Computed values

At the rev-vdW-DF2 level, 1L-HfSe2 on polar 1L-In2Te3 (α-In2Se3 type) (2×2 on √3×√3 cells, rotated by 30°, the polar layer strained to fit, the polar layer's dipole away from HfSe2, which lies on its sixfold side) (remark: not checked against measurements) shows an energy of the HfSe2 valence-band top with respect to the polar layer's valence-band top of 0.011 eV, an energy of the highest HfSe2 valence state with respect to the vacuum underneath the polar layer of -4.738 eV, a CBO (HfSe2 CBM minus polar-layer CBM) of -0.143 eV and an E_CB of HfSe2 on the vacuum scale (zero in the vacuum beneath the polar layer) of -4.260 eV.